Computed values

* Sn substituting for Ru at the Σ5 (310)[001] symmetric tilt grain boundary in CsCl-type RuAl, one solute atom per 0.84 nm²: PBEsol (remark: not checked against measurements) minimum segregation energy over all sites, relative to a substitutional site in bulk RuAl (negative if bound) -0.97 eV
* Ti substituting for Ru at the coincidence interface of RuAl(110) with N-terminated TiN(111), substituting on the most compressed Ru site, one solute atom per 1.64 nm², matched at 13:21 surface cells, rotated by 11.3°, TiN strained by 1.7% and -1.2%: r2SCAN (remark: not checked against measurements; an idealized interface, with no sites tried inside the TiN) segregation energy E<sub>seg</sub> (zero: solute substituting in bulk RuAl, negative: bound) -1.68 eV